ordered In₀.₈₇₅Al₀.₁₂₅N (No. 156), neutral In monovacancy (site 3 of 7), 48-atom cell, from the pure elements / MACE-MPA-0 (machine-learned potential) / defect formation energy 5.18 eV
Sn₃Au₅In₆Ag (No. 1), neutral Au on the In site (site 5 of 6), 30-atom cell, from the pure elements / HSE06 (remark: doubtful: it includes the strain energy of another functional's geometry) / defect formation energy 0.62 eV
CeIrAlH2 (P63/mmc), neutral Ce-on-Al antisite, 30-atom cell, from the pure elements / r2SCAN (remark: doubtful: it includes the strain energy of another functional's geometry) / defect formation energy 1.89 eV
Y8Ge5Te (I-4), neutral Y-on-Ge antisite (site 1 of 2), 28-atom cell, from the pure elements / HSE06 (remark: doubtful: it includes the strain energy of another functional's geometry) / defect formation energy 4.91 eV
Sn₃CdPb₃Te₇ (No. 1), neutral Te on the Sn site (site 3 of 3), 28-atom cell, from the pure elements / PET-MAD-S 1.6 (machine-learned potential) / defect formation energy 1.34 eV
RhNb₁₄Ta (No. 123), neutral Nb monovacancy (site 1 of 5), 32-atom cell, from the pure elements / r2SCAN / defect formation energy 3.38 eV
BiPd₆Ta (No. 123), neutral Ta monovacancy, 32-atom cell, from the pure elements / PBEsol / defect formation energy 1.87 eV
GaSnNaF₆ (No. 149), neutral interstitial Cu atom, 27-atom cell, from the pure elements / WC (remark: doubtful: it includes the strain energy of another functional's geometry) / defect formation energy 3.20 eV
Pb3Sn2S3Se2 (Cm), neutral Se vacancy (next to 6 Pb), 30-atom cell, from the pure elements / PET-MAD-S 1.6 (machine-learned potential) / defect formation energy 2.40 eV
YLa₃O₆ (No. 187), neutral Y on the La site (site 2 of 3), 30-atom cell, from the pure elements / r²SCAN+D3(BJ) (remark: doubtful: it includes the strain energy of another functional's geometry) / defect formation energy -0.09 eV
Ge13C (I-4m2), neutral Ge vacancy (site 6 of 7), 28-atom cell, C-rich / PBEsol / defect formation energy 2.38 eV
ZnPd₃La₂Ge₄ (No. 115), neutral Pd monovacancy (4-fold site), 30-atom cell, from the pure elements / HSE06 (remark: doubtful: it includes the strain energy of another functional's geometry) / defect formation energy 2.33 eV
Ti₃WO₈ (No. 25), neutral O monovacancy (site 4 of 6), 24-atom cell, from the pure elements / r2SCAN / defect formation energy 4.78 eV
GaZnAuTi (No. 47), neutral Zn on the Ga site, 32-atom cell, from the pure elements / HSE06 (remark: doubtful: it includes the strain energy of another functional's geometry) / defect formation energy 0.62 eV
Ca2Rh4InGa3 (P-4m2), neutral Rh-on-Ga antisite (5-fold site), 30-atom cell, from the pure elements / N12 (remark: doubtful: it includes the strain energy of another functional's geometry) / defect formation energy 2.57 eV
Cu₄LaCa₂Si₄ (No. 71), neutral Cu monovacancy (3-fold site), 33-atom cell, from the pure elements / r²SCAN+SOC (remark: doubtful: it includes the strain energy of another functional's geometry) / defect formation energy 1.21 eV
BiSr₃S₄ (No. 139), neutral S monovacancy (next to 1 Bi and 5 Sr), 32-atom cell, from the pure elements / MACE-MPA-0 (machine-learned potential) / defect formation energy 2.28 eV
BiCuPd₁₄ (No. 38), neutral Bi on the Pd site (site 7 of 7), 32-atom cell, from the pure elements / PET-OMAD-S (machine-learned potential) / defect formation energy -0.55 eV
Pd3NiSe4 (P42/m), neutral Ni vacancy, 32-atom cell, from the pure elements / PBEsol / defect formation energy 1.48 eV
TiPbO₃ (No. 11), neutral O monovacancy (2-fold site), 30-atom cell, from the pure elements / PBEsol (remark: doubtful: it relaxed to a cell whose proportions differ from the given one's by over 8%) / defect formation energy 4.49 eV
ordered Hf₀.₅Ti₀.₅Rh₃ (No. 123), neutral Ti on the Hf site, 32-atom cell, from the pure elements / HSE06 (remark: doubtful: it includes the strain energy of another functional's geometry) / defect formation energy 0.59 eV
MnCoZn2 (P4mm), neutral Zn-on-Mn antisite, 32-atom cell, from the pure elements / optPBE-vdW (remark: doubtful: it includes the strain energy of another functional's geometry) / defect formation energy 0.33 eV
Ti₈C₃N₄ (No. 12), neutral N monovacancy (site 2 of 3), 30-atom cell, from the pure elements / LDA (remark: doubtful: it includes the strain energy of another functional's geometry) / defect formation energy 5.63 eV
Ni₆PtGe (No. 187), neutral Ni monovacancy (site 1 of 2), 24-atom cell, from the pure elements / r2SCAN / defect formation energy 1.04 eV
PtCu₄Ca₂Ge₃ (No. 115), neutral Pt on the Ge site (4-fold site), 30-atom cell, from the pure elements / r²SCAN+SOC / defect formation energy -0.35 eV
SnPtLa (No. 157), neutral Sn monovacancy, 27-atom cell, from the pure elements / PBEsol / defect formation energy 2.25 eV
Ti5V3C4 (Cm), neutral C vacancy (site 4 of 4), 36-atom cell, from the pure elements / MS-B86bl (remark: doubtful: it includes the strain energy of another functional's geometry) / defect formation energy 2.51 eV
MoTa₅ (No. 123), neutral interstitial C atom, 24-atom cell, Mo-rich / r2SCAN / defect formation energy -1.10 eV
Al₂Ga₅As₆Sb (No. 8), neutral Sb on the As site (site 6 of 6), 42-atom cell, from the pure elements / rev-vdW-DF2 (remark: doubtful: it includes the strain energy of another functional's geometry) / defect formation energy 0.63 eV
ordered In₀.₂₅Ga₀.₇₅Sb (No. 25), neutral In on the Ga site (site 1 of 2), 32-atom cell, from the pure elements / PBEsol / defect formation energy 0.19 eV
AuBa₂N₂ (No. 2), neutral N monovacancy, 30-atom cell, from the pure elements / AM05 (remark: doubtful: it includes the strain energy of another functional's geometry) / defect formation energy 1.06 eV
BiCs₂Cl₅ (No. 107), neutral Cs self-interstitial, 32-atom cell, from the pure elements / HSE06 / defect formation energy -0.91 eV